{"compound": "GaBa2SbO6", "space_group": "Fm-3m", "method": "r²SCAN", "mean atomic volume [A^3/atom]": 13}
{"compound": "PtAs2", "space_group": "Pa-3", "method": "HSE06+SOC", "Seebeck coefficient at zero doping and T = 600 K [μV/K]": -29, "Seebeck coefficient at zero doping and T = 900 K [μV/K]": 6}